Calculated properties

| crystal | method | remark | Γ_hop per path for step descent at 25 °C [s⁻¹] | Γ_hop per path for step descent at 100 °C [s⁻¹] | Γ_hop per path for step descent at 250 °C [s⁻¹] | Γ_hop per path for step descent at 400 °C [s⁻¹] |
|---|---|---|---|---|---|---|
| single Au adatom at a close-packed step on the Ag(100) surface | transition-state theory on RPBE with r²SCAN+rVV10's prefactor | the same calculation in r2SCAN+rVV10 missed its lab check on barriers | 24000 | 940000 | 6.1e+07 | 6.1e+08 |
| single Ag adatom at a close-packed step on the Ir(100) surface | transition-state theory on r²SCAN+rVV10 | this method missed its lab check on barriers | 1.4 | 410 | 260000 | 9.3e+06 |